Calculated properties

crystal, symmetry, case, method, remark, result
gas-phase ligand-exchange reaction ZrHF3 + SiH4 → ZrH2F2 + SiH3F, -, -, ωB97X-D3(BJ), -, new Zr–H bond length in the first product 1.85 angstrom; Mayer bond index for the Zr-H bond formed in the first product 0.96; net atomic charge of Zr in the first product by Hirshfeld partitioning 0.87 e; Si-F bond length in the second product (bond formed by the reaction) 1.61 angstrom; Si–F Mayer bond order in the second product (new bond) 1.06; Hirshfeld charge on Si in the second product 0.43 e
amorphous In-Ga-Zn oxide (In:Ga:Zn = 5:1:6), -, "In atom (bonded to 6 O; 3.92 Å from the defect) at an O vacancy holding one H (charge +1; as H on metal; the missing O was bonded to 4 Zn; nearest metals Zn at 1.9 Å, Zn at 1.9 Å, Zn at 1.9 Å, Zn at 2.2 Å and Ga at 3.4 Å)", r²SCAN, "not checked against measurements; a learned potential made the glass; without the cell's charged background, about 0.2 eV higher per unit of positive charge; with the core hole its sign may differ", initial-state ΔBE(In 1s) vs. the In mean in the defect-free film 0.23 eV; initial-state ΔBE(In 1s) vs. the same atom without the defect -0.21 eV
reaction Ir(EtCp)(chd)* → Ir(cyclo[CH2CHCHCHCHCH])(EtCp)* + H* on Ir(111) precovered with 1.2 (EtCp) per nm², -, "1.61 nm² cell, chd: 1,3-cyclohexadiene", harmonic transition-state theory on optB88-vdW//rev-vdW-DF2, "the same calculation in rev-vdW-DF2 missed its lab check on clean surfaces' barriers; any barrier to entering the layer is left out; may be too fast, as any rise to the separated fragments isn't counted", "log10 of the reactive sticking probability at 300 °C, assuming no blocking by the layer -0.1"
gaseous In(OOH)F2, -, -, ωB97X-D3(BJ), -, electric dipole magnitude 1.98 D
amorphous indium-gallium oxide (2:1 In:Ga), -, "O atom (neighbours Ga at 1.85 Å (which has 4 O), In at 2.14 Å (5 O), In at 2.32 Å (6 O), In at 2.33 Å (6 O)), no defects, quench #6, broadening = 1 eV, energy calibrated to expt. ZnO peak", r²SCAN with half a core hole, not checked against measurements; a learned potential made the glass, "O K-edge XANES peak height (absolute cross section, peak 1 of 3) 0.96 Mb; σ_peak (O K-edge, 2nd of 3 peaks) 0.93 Mb; O K-edge NEXAFS cross section at the 3rd of 3 maxima 0.95 Mb"
MoO2F2(g) + (CH3)2NNH2(g) → MoO2(CH3N(CH3)NH)F(g) + HF(g), -, -, ωB97X-D3(BJ), -, entropy change of the reaction at 298 K and 1 bar -36.7 J/(mol K); zero-point energy difference (products minus reactants) -6.9 kJ mol⁻¹
α-Al2O3, R-3c, "Sc on Al's site, charge -1, 1 unpaired electron, no free-carrier scattering, 1e20 defects/cm³, averaged over directions", HSE06 (partly with r²SCAN force constants) + T-matrix and Boltzmann transport, the same calculation in r2SCAN missed its lab check on dopants that give free carriers; leaves out scattering by the defect's spin or reorientation, lattice thermal conductivity at 300 K with defect scattering from the mass difference only 36.0 W/(m·K)
InGaZnO4, P2/m, "(Si_Ga–v_In) defect complex, cations ordered, In site, first shell of 6 O with mean distance 2.19 Å, m_tot = 1 μB at q = -1 and 0 μB at q = -2", HISS, such values missed their lab check, "vertical emission energy for recombination of a conduction band electron with the defect in charge state -1 0.82 eV; vertical photoionisation energy for electron release from charge state -2 3.51 eV; vertical optical emission energy, defect to valence band, charge -2 before capture 0.53 eV; optical ionization energy (vertical) for hole detrapping from charge -1 3.23 eV"
"palladium (111) surface, bare before adsorption, with 5.1 × 10¹⁴ F atoms/cm² adsorbed", -, "reaction HF(g) → F(surface) + 1/2 H2(g), surface area of 0.79 nm² per cell", rev-vdW-DF2//r²SCAN+rVV10, r2SCAN+rVV10 missed its lab check; its electronic state is in doubt; r2SCAN+rVV10's magnetism here may be an artefact, mean reaction energy between zero coverage and this coverage 0.59 eV
clean (110) surface of InP, -, "surface In atom (bonded to 2 P, and to F and Cl of the adsorbate; 0.7 Å below the adsorbate-free surface's top heavy atom) beside reacted ClF3 (split into Cl (on In and P), 2 × F (on In) and F (on P)), coverage = 0.68/nm2", r²SCAN ΔSCF on r²SCAN+rVV10 geometries, "its lab check passed, but had no case like this; its calibration, in a metal, may not carry over; other products may be lower", "E_B(In 3d5/2) (adsorbate-free surface E_vac = 0, calibrated to one experimental line) 449.90 eV"
"Y-substituted AlN in the layered hexagonal phase, kept flat, with Y at 8.33% cation-site occupancy", -, "Al44Y4N48 SQS supercell, one configuration, coherent with wurtzite (0001) at -3% biaxial strain", r²SCAN, the same calculation in HSE06 missed its lab check, theoretical E_g (counting any defect levels) 2.71 eV
PtAl, P213, "freestanding 3.9 nm (100) film, 32-atomic-layer slab, Al/Pt termination on both sides, each cleaved 0.92 Å above the next Al/Pt layer, in-plane current along the more conductive <100> direction at 300 K, from atomic-sphere projections", r²SCAN, -, fraction of the ballistic conductance carried by layer 19 from the top (Al/Pt) 2.5 %; fraction of the ballistic conductance carried by layer 20 from the top (Al/Pt) 2.6 %; fraction of the ballistic conductance carried by layer 21 from the top (Al/Pt) 2.4 %; fraction of the ballistic conductance carried by layer 22 from the top (Al/Pt) 2.6 %; fraction of the ballistic conductance carried by layer 23 from the top (Al/Pt) 2.4 %; fraction of the ballistic conductance carried by layer 24 from the top (Al/Pt) 2.5 %
organosilicate glass (SiCOH) with 25% of the bridging O atoms replaced by CH2 (Si32C16O48H32 supercell), -, "reaction Si-O + CH3OH → Si-OCH3 + H-O of one molecule with one Si-O bond, attack at the Si of one SiO3C1 unit, 1.62 Å bond taken as typical, leaving O shared by 2 Si with a bridging angle of 133°", r²SCAN on r²SCAN+rVV10 geometries, not checked against measurements; the glass is a bond-switching model, reactant complex energy with respect to the isolated molecule and the empty glass -0.37 eV
hydroxyl-terminated MgO(111) with 13.1 bridging OH groups per square nanometer, -, "Cl atom (in Cl3Ti; bonded to Ti; accepting an H bond from O; Cl-Ti 2.29 Å; one of 2 alike) of the adsorbed product of the step O-H* + TiCl4 → O-TiCl3* + HCl, coverage = 1.09/nm2", PBEsol ΔSCF on r²SCAN+rVV10 geometries, "its lab check passed, but had no case like this; the product may have lower forms", "E_B(Cl 2p3/2) (adsorbate-free surface E_vac = 0, calibrated to one experimental line) 201.11 eV"
ordered Hf0.5Zr0.5O2, Pc, "(Si_Hf–H_i) defect complex, spin-1/2 center of approximate C1 symmetry in the 0 charge state, polar o-phase, Hf and Zr ordered on alternate (001) planes", PBEsol on HSE06 geometries, this charge is never the stable one, net spin magnetization summed over all H sites 0.21 electrons; net spin magnetization summed over all Hf sites 0.01 electrons; net spin magnetization summed over all O sites 0.37 electrons; net spin magnetization summed over all Si sites 0.36 electrons; net spin magnetization summed over all Zr sites 0.04 electrons
MgZn7Se8, F-43m, "interstitial W, an ordered alloy", r²SCAN, the spin is unsure; a lower state may be missing, "unpaired electron count at charge +3 3; unpaired electron count at charge +2 2; unpaired electron count at charge +1 1; unpaired electron count at charge 0 0.0; on-site magnetic moment of W in the +3 charge state, integrated over the PAW sphere 2.35 μ_B; on-site magnetic moment of W in the +2 charge state, integrated over the PAW sphere 1.59 μ_B"
monoclinic HfO2, -, "(In_Hf–Nb_Hf) defect complex, lowest-energy configuration for each charge state", HSE06, the supercell may bias an open shell's anisotropy; not checked against measurements, "change in charged-state formation energy at E_F = VBM, q = -1, hydrostatic ΔV/V = -1.5% 50 meV; change in charged-state formation energy at E_F = VBM, q = -1, hydrostatic ΔV/V = +1.5% -34 meV; ΔE_form (-2% biaxial strain, (001) plane, q = -1, E_F at VBM) 79 meV; ΔE_form (+2% biaxial strain, (001) plane, q = -1, E_F at VBM) -71 meV; ΔE_f (q = -1, E_F = E_VBM) at -1% strain under uniaxial stress along [100] 43 meV; ΔE_f (q = -1, E_F = E_VBM) at +1% strain under uniaxial stress along [100] -43 meV"
clean Ta(110), -, "surface Ta atom (bonded to 10 Ta, and to Cl and W of the adsorbate; 0.2 Å above the adsorbate-free surface's top heavy atom) beside reacted WCl5 (split into ClW (on Ta) and 4 × Cl (on Ta)), coverage = 0.81/nm2", PBEsol ΔSCF on r²SCAN+rVV10 geometries, "its lab check passed, but had no case like this; other products may be lower", BE(Ta 4f7/2) relative to the Fermi edge with single-line experimental calibration 22.20 eV; Ta 4f7/2 core-level shift with respect to the substrate line 0.64 eV
bare β-Ga2O3 (010) surface, -, "surface Ga atom (bonded to 3 O, and to N of the adsorbate; 0.2 Å below the adsorbate-free surface's top heavy atom; one of 3 alike) beside intact adsorbed HfCp(NMe2)3, coverage = 0.73/nm2", HSE06 ΔSCF on r²SCAN+rVV10 geometries, "its lab check passed, but had no case like this; the surface is metastable, as it has a lower form; partly dissociated, with a bond stretched by over 18%; its calibration, in a metal, may not carry over; a bond of the surface opens", "E_B(Ga 2p3/2) (adsorbate-free surface E_vac = 0, calibrated to one experimental line) 1123.07 eV"
CH3OH adsorbed on the Mo(110) surface precovered with 1.7 × 10^14 C6H6/cm², -, in-plane cell area 1.75 nm², optB88-vdW//rev-vdW-DF2, the same calculation in rev-vdW-DF2 missed its lab check on clean surfaces, adsorption energy E_ads (negative = bound) -0.79 eV
AlN, -, "(Ge_Al–Zn_Al) defect complex, charge -1, spin 1/2, about C1 symmetry, nucleus: N with 3 Al at 1.87 to 1.89 Å and 1 Ge at 2.00 Å, 2.0 Å from the atom with the most spin", r²SCAN on HSE06 geometries, this charge is never the stable one, C_Q(¹⁴N) 1.45 MHz; spin-up minus spin-down electron count in the atom's Voronoi cell 0.130 electrons
"Hf0.5Zr0.5O2:(Al,Ta) in the polar Pca2₁ phase, on 6.25% and 6.25% of cation sites respectively", -, "(001) film, in-plane biaxial strain 0%, a single quasi-random Hf14Zr14Al2Ta2O64 configuration", r²SCAN+rVV10, -, volume/cation 33.06 Å^3; mean polar shift of the anions from ideal fluorite positions 0.256 angstrom; mean in-plane stress (tensile positive) 0.0 GPa
C, Fd-3m, "(Al_C–O_C) defect complex, charge 0, Cs symmetry, atom: the defect's O, with 2 C and 1 Al as neighbours", PBEsol at r²SCAN's lattice, -, highest local vibrational mode (LVM) frequency with only this atom allowed to move 865 1/cm
amorphous indium-zinc oxide (1:3 In:Zn), -, "Zn atom (bonded to 4 O; 3.17 Å from the defect) at interstitial H (charge +1; as a hydroxyl; nearest metals Zn at 2.4 Å, Zn at 2.5 Å, In at 2.6 Å, In at 2.9 Å and Zn at 2.9 Å)", r²SCAN, such values missed their lab check; a learned potential made the glass; includes a lasting rearrangement of the glass, ⁶⁷Zn C_Q -9.4 MHz; asymmetry parameter η of the electric field gradient tensor 0.61
splitting of chemisorbed COH into adsorbed CO and a hydrogen adatom on Al-terminated Ni2Al3(10-11), -, -, r²SCAN+rVV10//rev-vdW-DF2, not checked against measurements, "reaction energy relative to isolated adsorbed species, without coadsorbate interactions -0.70 eV"
α-AlF3(01-12) decorated with a single added AlF3 unit, -, "ligand transfer F* + Al(CH3)3 → CH3* + AlF(CH3)2, which hands CH3 to the added Al atom (originally bonded to 5 F; already with 2 CH3 in place of as many F), surface area of 1.92 nm² per cell", RPBE//r²SCAN+rVV10, not checked against measurements; other bonds change too, "energy of reaction from the isolated reactants to the adsorbed products, without desorption 0.04 eV"
gaseous Ir(C5Me5), -, name: (pentamethylcyclopentadienyl)iridium, G0W0@ωB97X-D3(BJ)//ωB97X-D3(BJ), not checked against measurements; a ground state's spin is unsure, "electron binding energy of occupied level 7, numbered downward from the highest with degenerate levels taken together 8.1 eV; electron binding energy of occupied level 8, numbered downward from the highest with degenerate levels taken together 9.0 eV; electron binding energy of occupied level 9, numbered downward from the highest with degenerate levels taken together 9.6 eV; electron binding energy of occupied level 10, numbered downward from the highest with degenerate levels taken together 9.8 eV; electron binding energy of occupied level 11, numbered downward from the highest with degenerate levels taken together 11.8 eV; electron binding energy of occupied level 12, numbered downward from the highest with degenerate levels taken together 11.8 eV"
clean Ru(0001), -, "band of the symmetric C-H stretch of CH3 bonded to Ga (2 modes per cell) at the reacting site after the step GaMe3 → GaMe2* + Me*, in-plane cell area of 1.0 nm²", r²SCAN+rVV10, such values missed their lab check in r2SCAN+rVV10; the product may have lower forms, ω_harm (intensity-weighted mean) 2996 1/cm; anharmonic vibrational frequency in the Morse approximation 2867 1/cm; harmonic frequency with H replaced by D 2146 1/cm
4H-SiC(000-1) with a monolayer of H (one on each outermost C atom), -, "etch step (*Si)CH3 + *Si-H → *Si-*Si + CH4(g) (CH4 leaving, with a neighbour's H; once the site has reacted with 2 H2), simulation cell of 0.98 nm²", r²SCAN+rVV10, this method missed its lab check on barriers; on the hexagonally stacked one of this polytype's two terraces, ΔE‡ 1.43 eV
"Hf-substituted rutile GeO2 (P42/mnm) ([Hf] = 7.5×10²⁰ cm⁻³, 2.08% of Ge sites)", -, "neutral dopants arranged periodically, fixed undoped r2SCAN cell, without spin-orbit interaction", r²SCAN, not checked against measurements, impurity scattering potential for electrons (rms matrix element times cell volume) at q = 0.62 Å⁻¹ and 1.07 eV from the conduction band edge 16 eV Å³
α-cristobalite SiO2(101) with a single-silanol density of 4.9 nm⁻², -, "band of the Si-O stretch of OH bonded to Hf and Si (one mode per cell) at the reacting site before the step O-HfI3* + H2S → O-HfI2(SH)* + HI (earlier: HfI4 binds at O-H and loses I as HI), in-plane cell area of 1.6 nm²", PBEsol, "not checked against measurements; less sure, as it couples to atoms that were held; rough, from few k-points", in-plane IR intensity per cell (x + y) 290 km/mol
β-Si3N4(0001) functionalized with NH2 at 6.0/nm² and NH at 6.0/nm², -, "band of the bend of NH bonded to two Si (one mode per cell) at the reacting site before the step N-HfCl3* + N2H4 → N-HfCl2(NHNH2)* + HCl (earlier: HfCl4 binds at N-H and loses Cl as HCl), in-plane cell area of 1.5 nm²", PBEsol, such values missed their lab check in r2SCAN+rVV10, vibrational frequency in the harmonic approximation 1187 1/cm